r2SCAN+D3(BJ) run on MoReS4 (space group C2/m), sheet, 2 layers finished: density of states within about 0.2 eV of the Fermi level = 0.433 states/eV per atom
r2SCAN+SOC run on B19 IrW, (110)-oriented surface, film thickness 10.5 Å finished: density of states within about 0.2 eV of the Fermi level = 0.773 states/eV per atom
DFT-PBEsol run on MnMgSi (space group P4/nmm, tetragonal), (100)-oriented surface, film thickness 5.7 Å finished: density of states within about 0.2 eV of the Fermi level = 0.707 states/eV per atom, spin polarisation near the Fermi level = -20.52 %, largest spin moment on one atom = 2.646 μB
DFT-PBEsol run on Pd4PtNb (space group Cmmm, orthorhombic), (100)-oriented surface, film thickness 5.9 Å finished: density of states within about 0.2 eV of the Fermi level = 0.847 states/eV per atom
HSE12s+SOC run on TiMo3, (010) film, about 9 Å thick ({110} on the underlying cubic axes), with Ta for the outermost Ti finished: density of states within about 0.2 eV of the Fermi level = 0.602 states/eV per atom
mBEEF run on Cu5Ni (space group P-3m1, trigonal) finished: density of states within about 0.2 eV of the Fermi level = 0.406 states/eV per atom, spin polarisation near the Fermi level = -21.35 %, largest spin moment on one atom = 0.453 μB
DFT (LDA) run on GaZr3N (space group Cmcm, orthorhombic), (110)-oriented surface, film thickness 6.4 Å finished: density of states within about 0.2 eV of the Fermi level = 1.051 states/eV per atom
DFT-HSE06 run on Mo2WSi6 (space group Fmmm, orthorhombic) finished: density of states within about 0.2 eV of the Fermi level = 0.051 states/eV per atom